Computed values

compound  system  theory  remark  result
Ga$_{2}$O$_{3}$ in the amorphous phase  O atom (neighbours Ga at 1.78 Å (which has 4 O), Ga at 1.81 Å (4 O); 3.04 Å from the defect) at an O vacancy with one H 2.5 Å away (charge -1; as H on metal; the missing O was bonded to 3 Ga; the metals nearest to the vacant site are Ga at 1.1 Å, Ga at 1.6 Å, Ga at 2.5 Å, Ga at 3.1 Å and Ga at 3.4 Å)  LAK ΔSCF on r2SCAN geometries  not checked against measurements; a learned potential made the glass; metals trap two of the electrons; without the cell's charged background, about 0.2 eV higher per unit of positive charge  core-level O 1s binding-energy shift (relative to its element's mean in the defect-free film) -0.88 eV
amorphous Ta$_{2}$O$_{5}$ surface at a coverage of 4.7 OH per nm²  O atom (in C7H12HfNO; bonded to H and Hf, and to Ta of the surface) of the adsorbed product of the step O-Hf(C5H5)(NMe2)2* + H2O → O-Hf(C5H5)(NMe2)(OH)* + HNMe2 (earlier: HfCp(NMe2)3 binds at O-H and loses NMe2 as HNMe2), adsorbed at an areal density of 0.79/nm²  r2SCAN ΔSCF on r2SCAN+rVV10 geometries  not checked against measurements; one small patch, and a learned potential made the glass; the surface is metastable, as it has a lower form; the product may have lower forms  core-level O 1s binding-energy shift (relative to O bonded to 2 H in gaseous H2O) -3.14 eV; initial-state part of the O 1s shift (relative to O bonded to 2 H in gaseous H2O) 0.42 eV; final-state (screening) part of the O 1s shift (relative to O bonded to 2 H in gaseous H2O) -3.56 eV
α-cristobalite SiO$_{2}$(101) surface with 2.4 OSi(CH3)3 and 2.4 OH groups per nm²  O atom (in a molecule with no bond to the surface; bonded to 2 H; accepting an H bond from O, donating 2 H bonds to O) of intact adsorbed H2O, adsorbed at an areal density of 0.61/nm²  HSE06 ΔSCF on r2SCAN+rVV10 geometries  not checked against measurements; one of several forms of this termination  core-level O 1s binding-energy shift (relative to O bonded to 2 H in gaseous H2O) -2.21 eV
Al$_{2}$O$_{3}$ on the As-terminated (001) face of In$_{0.5}$Ga$_{0.5}$As  O atom (bonded to 3 Al at 1.77 to 1.87 Å; 2.7 Å from the defect's centre; 2.2 Å into the amorphous Al2O3 from the interface) at an O vacancy with added F (charge +1; 0.9 Å into the amorphous Al2O3 from the interface) in a stack  HSE06 ΔSCF  atoms' shifts narrowly missed their lab check; one small model of the interface; the alloy is an ordered stand-in  core-level O 1s binding-energy shift (relative to the same atom without the defect) 0.98 eV
bare Co(0001) surface  O atom (bonded to H and S) of intact adsorbed MeSO3H, adsorbed at an areal density of 1.19/nm²  PBEsol ΔSCF on r2SCAN+rVV10 geometries  not checked against measurements; at best metastable, as a reacted form is lower  core-level O 1s binding-energy shift (relative to O bonded to H and S in gaseous MeSO3H, after adding the adsorbate-free surface's work function) -2.09 eV
SiO$_{2}$ on polar GaN surfaces  O atom (bonded to 1 Si at 1.59 Å and 1 Ga at 1.79 Å with an angle of 121°; 3.0 Å from the defect's centre; 1.3 Å into the amorphous SiO2 from the interface at the N face (000-1) of GaN) at an N dangling bond (backed by three Ga) with O in place of the N (charge 0; 1.0 Å into the GaN from the interface at the N face (000-1) of GaN) in a stack  HSE06 ΔSCF  atoms' shifts narrowly missed their lab check; one small model of the interface  core-level O 1s binding-energy shift (relative to the same atom without the defect) -0.12 eV
amorphous Ga-Zn-O with Ga:Zn = 2:1  O atom (neighbours Ga at 1.77 Å (which has 4 O), Ga at 1.85 Å (3 O), Zn at 2.20 Å (5 O); 3.14 Å from the defect) at an O vacancy (charge 0; the missing O was bonded to 2 Ga and 2 Zn; nearest metals Ga at 1.6 Å, Ga at 1.8 Å, Zn at 2.5 Å, Zn at 2.6 Å and Zn at 2.8 Å)  LAK ΔSCF on r2SCAN geometries  not checked against measurements; a learned potential made the glass  core-level O 1s binding-energy shift (relative to its element's mean in the defect-free film) -1.02 eV
bare m-HfO$_{2}$(001) surface  O atom (bonded to O, and to 2 Hf of the surface) of intact adsorbed O3, adsorbed at an areal density of 0.95/nm²  r2SCAN ΔSCF on r2SCAN+rVV10 geometries  not checked against measurements; the surface is metastable, as it has a lower form; at best metastable, as a reacted form is lower; a bond of the surface opens; less sure, as electrons probably drifted into a level that the hole pulls down  core-level O 1s binding-energy shift (relative to O bonded to O in gaseous O3) -4.28 eV; final-state (screening) part of the O 1s shift (relative to O bonded to O in gaseous O3) -3.02 eV